Computed values

compound & symmetry & case & method & remark & result \\
\hline
NbPtPd₄ & Cmmm & - & PET-OMat-S (machine-learned potential) & - & Hill shear modulus 76.14 GPa; Hill-averaged Young's modulus 200.2 GPa; νH 0.315; polycrystalline longitudinal elastic wave velocity vl 4.724 km s⁻¹; speed of sound (shear waves, polycrystal) 2.458 km s⁻¹; elastic Debye temperature θD 327.2 K \\
Ni₂AuIn₄ & R3̄m & (101̄1) facet, 3.6 Å slab & HSE06 & - & work function φ 3.94 eV \\
Ca₄Al₃GaO₁₀ & Cm & - & N12-SX & doubtful: it includes the strain energy of another functional's geometry & E_mix (ref. Ca₂Ga₂O₅ and Ca₂Al₂O₅, both Ima2) -4.910 meV per atom \\
NiWO₄ & P2₁/c & (001) facet, 7.5 Å slab & PBEsol+U & doubtful: the cell's symmetry or starting geometry may have kept it from a lower structure & ionization potential 6.65 eV \\
La₆RhSb₂ & P31m & Bi dopant on a Sb site, substituted fraction x = 1/6 & r2SCAN & doubtful: it includes the strain energy of another functional's geometry & energy of substitution 0.49 eV \\
VB & Pnma & (001) facet, 4.3 Å slab & PBEsol & - & DOS within ~0.2 eV of EF 0.864 states/eV per atom \\
Y4ZnSe3 & I4/mmm & Cl substituting for Se (site 1 of 2), 1 in 12 & HSE06 & - & energy of substitution 0.92 eV \\
Ca₂ZnGa₃Al₄ & P4̄m2 & neutral Ga interstitial, 30-site supercell & r2SCAN & - & DOS within ~0.4 eV of EF 0.256 states/eV per atom \\
ZrTiFe₂ & P4/mmm & Nb dopant on a Ti site, substituted fraction x = 1/8 & PBEsol & - & DOS within ~0.4 eV of EF 0.745 states/eV per atom \\
fluorite-type PtSn₂ & - & Al dopant on a Sn site, substituted fraction x = 1/16 & r2SCAN & - & energy of substitution -0.76 eV \\
Ag₂CuSnTe₄ & I4̄2m & (100) facet, 12.2 Å slab & r2SCAN & - & work function φ 4.89 eV \\
TiTaRu₆ & P4/mmm & - & PBEsol & - & DOS within ~0.4 eV of EF 1.145 states/eV per atom \\
Pb4GeSe5 & I4 & - & SevenNet-0 (machine-learned potential) & - & lowest ω_opt(Γ) (< 0 if imaginary) -34.62 cm^-1 \\
WRhPtNi & I4̄m2 & - & PBEsol & - & K0 307 GPa \\
Pt₄AuZn₁₀ & C2/m & neutral Zn interstitial, 45-site supercell, all Δμ = 0 relative to the elemental phases & vdW-DF-cx & doubtful: it includes the strain energy of another functional's geometry & ΔEf -1.43 eV \\
Ti₅RhSb₂ & I4/mcm & (101) facet, 11.5 Å slab & PBEsol & - & work function φ 3.90 eV \\
Nb₆Mo₅Mn & Immm & (001) facet, 13.4 Å slab & HISS & - & DOS within ~0.2 eV of EF 0.677 states/eV per atom \\
CoPt₂Al₄ & R3̄m & - & r2SCAN+rVV10 & doubtful: it includes the strain energy of another functional's geometry & formation energy -0.91 eV per atom \\
AlBN₂ & R3m & (112̄0) facet, 5.7 Å slab & HSE06 & - & surface energy σ 0.80 J/m² \\
TlBiSSe & R3m & Pt dopant on a Tl site, substituted fraction x = 1/7 & PBEsol & - & energy of substitution 1.79 eV \\
Pd₉Te₁₆N₂ & C2/m & closely spaced impurity pair & HSE06 & doubtful: it includes the strain energy of another functional's geometry & pair binding energy (negative = bound) -0.603 eV \\
BaAl2Ge2 & I4/mmm & Si substituting for Ge, 1 in 10 & PBEsol & - & energy of substitution 0.23 eV \\
SrMnSi & P4/nmm & (100) surface, 7.9 Å film & HSE06 & - & DOS within ~0.2 eV of EF 0.268 states/eV per atom; electron spin polarization in an energy window around EF 21.84 %; largest local magnetic moment (spin contribution) 3.359 Bohr magnetons \\
ZrFePd₄ & F4̄3m & - & r2SCAN & - & net spin moment 0.54 μB per atom \\